DD-PBE0 gives H_O in a-InWO (In:W = 5:1) (remark: a learned potential made the glass; not checked against measurements) a standard deviation over sites of the reaction energy per H of filling the vacancy from H2 gas (charge 0 when empty and +1 when filled, Fermi level at the conduction band minimum) of 1.04 eV. r2SCAN meta-GGA gives one H atom captured in an O vacancy in a-InGaMgO_x (In:Ga:Mg = 1:1:1) (remark: a learned potential made the glass; not checked against measurements) a standard deviation over sites of the reaction energy per H of filling the vacancy from H2 gas (charge 0 when empty and +1 when filled, Fermi level at the conduction band minimum) of 0.45 eV and a standard deviation over sites of the reaction energy per H of filling the vacancy from H2 gas (charge +2 when empty and +1 when filled, Fermi level at the conduction band minimum) of 0.48 eV. r2SCAN meta-GGA gives H_O in a-InLaO (In:La = 5:1) (remark: a learned potential made the glass; not checked against measurements) a standard deviation over sites of the reaction energy per H of filling the vacancy from H2 gas (charge 0 when empty and +1 when filled, Fermi level at the conduction band minimum) of 0.32 eV and a standard deviation over sites of the reaction energy per H of filling the vacancy from H2 gas (charge +2 when empty and +1 when filled, Fermi level at the conduction band minimum) of 0.16 eV.